Computed values

CoPdB2 (Pmc2_1, orthorhombic) was studied in RPA@r2SCAN (remark: doubtful: it includes the strain energy of another functional's geometry), where its heat of formation equals -0.03 eV atom⁻¹.

CdScAlSe2Te2 (C2, monoclinic) was studied in WC (remark: doubtful: it includes the strain energy of another functional's geometry), where its heat of formation equals -0.75 eV atom⁻¹.

Within SevenNet-0 (machine-learned potential), ScPtNiGe2 (I-4m2, tetragonal) is found to have a heat of formation of -0.65 eV atom⁻¹.

TiNb3Co7Cu (R3m, rhombohedral) was studied in LDA (remark: doubtful: it includes the strain energy of another functional's geometry), where its heat of formation equals -0.22 eV atom⁻¹.

Hf5RhIr4 (P4/mmm, tetragonal) was studied in r2SCAN-L (remark: doubtful: it includes the strain energy of another functional's geometry), where its heat of formation equals -0.91 eV atom⁻¹.

Fe7Ru (Fm-3m) was studied in r2SCAN, where its heat of formation equals 0.14 eV atom⁻¹.

Within HSE06, Sc2In3YN6 (P3m1, trigonal) (remark: doubtful: it includes the strain energy of another functional's geometry) is found to have a heat of formation of -0.88 eV atom⁻¹.

Sb3GaPAs3 (Cm, monoclinic) was studied in BEEF-vdW (remark: doubtful: it includes the strain energy of another functional's geometry), where its heat of formation equals 0.09 eV atom⁻¹.

NbSe2 (Pa-3, cubic) was studied in LDA, where its heat of formation equals -0.49 eV atom⁻¹.

Within PBEsol, Cu6PbWS8 (F-43m, cubic) is found to have a heat of formation of -0.37 eV atom⁻¹.

Within PBEsol, Ca3NbAu4 (P4/mmm, tetragonal) is found to have a heat of formation of -0.48 eV atom⁻¹.

MoCoGaC (P-3m1, trigonal) was studied in HSE06 (remark: doubtful: it includes the strain energy of another functional's geometry), where its heat of formation equals 0.06 eV atom⁻¹.